r2SCAN+rVV10 run on YCI [C2/m] finished: width of the hyperbolic frequency range = 1.83 eV, average interband ε₂ between 800 and 2500 nm = 8.5